compound  space group  system  method  theoretical energy band gap [eV]
Ga4 N1 P3  P3m1, trigonal  under an applied pressure of 12 GPa  r2SCAN  0.00
C₇H₆FN₃O₄S₂  P1, triclinic  -  B1WC  4.66